greenockite (cadmium sulphide), selenium on the sulfur site
functional: r2SCAN+rVV10
Q_Bader(Se), q = 0: -0.83 e

clean InAs (110), neutral Se atom on As's site, 1.57 nm² cell
functional: r2SCAN+rVV10
Bader charge of Se in the top atomic layer: -0.83 e
q_Bader(Se), second atomic layer: -0.87 e
third-layer Se Bader charge: -0.88 e
q_Bader(Se), fourth atomic layer: -0.86 e
Bader charge of Se in the sixth atomic layer: -0.87 e